the transition state of the gas-phase protolysis ScCp3 + N2H4 → Sc(NH2NH)Cp2 + CpH, singlet path, step 2 of 2 | ωB97X-D3(BJ) | r(Sc–C) of the scissile bond 4.46 Å | Mayer bond order of the reaction's scissile Sc–C bond 0.00 | r(H–N) of the scissile bond 1.34 Å | Mayer bond order of the reaction's scissile H–N bond 0.34 | scandium–nitrogen distance for the bond that the reaction forms 2.14 Å | MBO(Sc–N) for the bond formed during the reaction 1.16